crystal  symmetry  case  theory  remark  formation energy with Fermi level in mid gap [eV]
KCu2NbSe4  Ama2  interstitial Se, in the growth that favours it most  r2SCAN+rVV10 with HSE06 band edges  -  0.36
Mg5CdS6  C2/m  antisite Mg on the Cd sublattice, at the chemical potential limit most favorable to the defect  r2SCAN with HSE06 band edges  Its formation energy is below zero at every Fermi level, so either the crystal takes up this defect in bulk, or a competing phase that would limit it isn't listed  -0.32